Computed values

PBEsol predicts that In₂Sc₂Cd₂O₇N in Pm (pair arrangement: intermediate) has a shortest distance between the two N atoms of 3.499 Å.